Computed values

1. α-cristobalite SiO2 (101) with silanol number αOH = 4.9 nm⁻² (single silanols), C atom (in C16H42N4Zr; bonded to 2 H, N and C; one of 8 alike) of reacted Zr(NEt2)4 (turned into C16H42N4Zr (with H2 from the slab, on O)), adsorbate coverage of 0.61 per nm²: r2SCAN ΔSCF on r2SCAN+rVV10 geometries (remark: its lab check passed, but had no case like this; other products may be lower) C 1s core-electron binding energy (CEBE) from the adsorbate-free substrate's vacuum level on a scale anchored to one measured line 291.72 eV